| Formula | Symmetry | System | Method | Remark | Surface energy [J/m2] |
|---|---|---|---|---|---|
| NbMn | Pm-3m | (211) surface, no spin | r2SCAN | - | 3.17 |
| Th3P4-type Nd3Se4 (110) surface | - | - | r²SCAN+rVV10 | - | 0.89 |
| Ta8W intermetallic | I4/mmm, No. 139 | (110) surface | r²SCAN+rVV10 | - | 2.92 |
| Mn3Ge5Br16 (001) surface | C2/m, No. 12 | - | r2SCAN | - | 0.02 |
| Ca2Al2O5 (C2A) | Ima2, No. 46 | (110) surface | r²SCAN+rVV10 | may be polar | 2.50 |
| BaAg2In2 intermetallic | Pnma, No. 62 | (101) surface | r2SCAN | - | 0.70 |
| NiZnGa intermetallic | P4_2/mmc, No. 131 | (110) surface, non-spin-polarized | r2SCAN | - | 1.50 |
| Th4Si3S (100) surface | I4/mmm, No. 139 | - | r2SCAN | - | 0.92 |
| half-Heusler MgAuSn (100) surface | - | - | r²SCAN+rVV10 | - | 1.17 |
| LuFe2Co | R-3m | (10-11) surface | r2SCAN | - | 1.98 |
| Nb10Ge7 | P-31m | (20-21) surface | r2SCAN | - | 2.00 |
| lanthanum nickel silicide LaNi4Si | Cmmm, No. 65 | (130) surface, non-spin-polarized | r2SCAN | - | 1.74 |
| La5CuAg4 | P4/mmm | (105) surface | r2SCAN | - | 0.85 |
| Ag2CdGeTe2Se2 (11-1) surface | C2, No. 5 | - | r2SCAN | - | 0.25 |
| BaAl2Si2 | P-3m1 | (10-11) surface | r2SCAN | - | 0.53 |
| yttrium nitride Y4N3 | R-3m, No. 166 | (01-15) surface | r²SCAN+D4 | - | 1.37 |
| nickel palladium phosphide Ni2PdP | Cmcm, No. 63 | (130) surface, non-spin-polarized | r2SCAN | - | 1.55 |
| SrPdCd4 | Pmma | (211) surface | r2SCAN | - | 0.70 |
| Hg2SnSiP4 (121) surface | I-4, No. 82 | - | r²SCAN+rVV10 | - | 0.82 |
| LiGeSbO5 | Cc | (20-1) surface | r²SCAN+rVV10 | may be polar | 1.58 |
| sodium tin telluride NaSn3Te4 | Cmmm, No. 65 | (221) surface | r²SCAN+rVV10 | - | 0.38 |
| MgAu2Ga intermetallic | P6_3/mmc, No. 194 | (20-23) surface | r²SCAN+rVV10 | - | 1.20 |
| orthorhombic NiGe | Pnma | (011) surface, no spin | r2SCAN | - | 1.32 |
| tantalum niobium carbide TaNb5C4 | C2/m, No. 12 | (100) surface | r²SCAN+rVV10 | - | 2.54 |